Simulation summary

Tl2CaCdF6 (P4/mmm) / r2SCAN+rVV10 / E<sub>f</sub>: -2.79 eV/atom
monoclinic ZnTeO<sub>4</sub>(21-1) (P2<sub>1</sub>/c) / DFT-r2SCAN / γ<sub>surf</sub>: 1.15 J/m2
rhombohedral Be<sub>3</sub>Al<sub>2</sub>F<sub>12</sub> (R-3c) / DFT-r2SCAN / theoretical band gap: 8.94 eV
cubic Mg<sub>5</sub>Rh<sub>6</sub>As<sub>6</sub> (Im-3m) / DFT-PBEsol / shear modulus: 53 GPa / Young's modulus: 138 GPa